Computed values

| crystal | system | functional | remark | E_seg^FS, substitutional solute from bulk MoSi2 to the MoSi2 fracture surface (negative = bound) [eV] |
|---|---|---|---|---|
| Ti substituting for Si at the coincidence interface of tetragonal MoSi2(110) with Ti-terminated TiN(111) | A = 0.71 nm² per solute, coincidence lattice of 4:9 surface meshes, azimuthal rotation 0.1°, TiN strained by 0.9% and 0.6% | r²SCAN | not checked against measurements; an idealized interface, with no sites tried inside the TiN; the conductor would break within itself first | -1.48 |